1. TiHfCN [R-3m], -1% uniaxial strain along [11-20]: GGA-PBEsol volume 10.7 Å³/atom